Formula & Space group & Case & Theory & Remark & Result \\
\hline
SrSnS3 & Pnma & (010) surface, 3.9 Å film & DFT-PBE & doubtful: it includes the strain energy of another functional's geometry & surface energy σ 0.14 J/m² \\
ZrSnS4 & P2/m & sheet, 1 layer & DFT (LDA) & - & cleavage energy E$_{cl}$ 0.31 J/m² \\